Calculated properties

formula  system  functional  remark  thermodynamic threshold energy at 0 K [eV]
the gas-phase ion-pair formation e⁻ + SnMe2(OMe)2 → SnMe2(OMe)⁺ + OCH3⁻ + e⁻  -  CCSD(T)//ωB97X-D3(BJ)  not checked against measurements  8.58
dissociative attachment of an electron to an isolated YCl2(NiPr2) molecule to give atomic chlorine and the rearranged anion YCl(NiPr2)⁻  -  r2SCAN-D4//ωB97X-D3(BJ)  not checked against measurements  4.70
gas-phase dissociative ionization e⁻ + SiMe3(hfac) → SiMe3⁺ + hfac + 2 e⁻  hfac: hexafluoroacetylacetonato  r2SCAN-D4//ωB97X-D3(BJ)  not checked against measurements  10.65
the gas-phase dissociative electron attachment e⁻ + Hf(OMe)4(NCMe) → Hf(OMe)3(NCMe)⁻ + OCH3  NCMe: acetonitrile  ωB97M-V//ωB97X-D3(BJ)  not checked against measurements  2.74
gas-phase dissociative ionization e⁻ + GaMe3(NCMe) → GaMe2(NCMe) + CH3⁺ + 2 e⁻  NCMe: acetonitrile  CCSD(T)//ωB97X-D3(BJ)  not checked against measurements  13.15
the gas-phase dissociative ionization e⁻ + SbMe2(OSiMe3) → SbMe2 + OSiMe3⁺ (rearranged) + 2 e⁻  -  CCSD(T)//ωB97X-D3(BJ)  not checked against measurements  9.85
electron-impact ion-pair formation from gas-phase Sc(CH(CH3)2)Cl2, e⁻ + Sc(CH(CH3)2)Cl2 → ScCl2⁻ + (CH3)2CH⁺ + e⁻  -  r2SCAN-D4//ωB97X-D3(BJ)  not checked against measurements  8.61
the gas-phase ion-pair formation e⁻ + BCl2(hfac) → BCl(hfac)⁺ + Cl⁻ + e⁻  hfac: hexafluoroacetylacetonato  B2GP-PLYP-D3(BJ)//ωB97X-D3(BJ)  not checked against measurements  6.94
gas-phase dissociative ionization e⁻ + Al(MeCp)Me2 → Al(MeCp)Me⁺ + CH3 + 2 e⁻  -  CCSD(T)//ωB97X-D3(BJ)  not checked against measurements  8.26
gas-phase dissociative electron attachment e⁻ + SeMe(NHtBu) → Se(NHtBu)⁻ + CH3  -  ωB97M-V//ωB97X-D3(BJ)  not checked against measurements  0.90
electron-induced ion-pair dissociation of gaseous FeBr2(CO)2 into CO⁺ and FeBr2(CO)⁻  -  CCSD(T)//ωB97X-D3(BJ)  not checked against measurements; spin-contaminated  12.01
the gas-phase ion-pair formation e⁻ + MgCpCl → MgCl⁺ + Cp⁻ + e⁻  -  B2GP-PLYP-D3(BJ)//ωB97X-D3(BJ)  not checked against measurements  9.51
gas-phase dissociative ionization e⁻ + HfCl3(hmds) → HfCl2(hmds) + Cl⁺ + 2 e⁻  hmds: bis(trimethylsilyl)amido  ωB97M-V//ωB97X-D3(BJ)  not checked against measurements  18.25
gas-phase dissociative ionization e⁻ + Cu(acac)(C2Me2) → Cu(acac)⁺ + MeC≡CMe + 2 e⁻  C2Me2: 2-butyne, acac: acetylacetonato  PBE0-D3(BJ)//ωB97X-D3(BJ)  not checked against measurements; the double hybrid and the other functionals disagree  9.17
gas-phase ion-pair formation e⁻ + MnCp(CO)2(NH3) → Mn(CO)2(NH3)⁺ + Cp⁻ + e⁻  -  r2SCAN-D4//ωB97X-D3(BJ)  not checked against measurements  8.44
gas-phase dissociative ionization e⁻ + TeH(NHtBu) → TeH + NHtBu⁺ (rearranged) + 2 e⁻  -  PBE0-D3(BJ)//ωB97X-D3(BJ)  not checked against measurements  6.84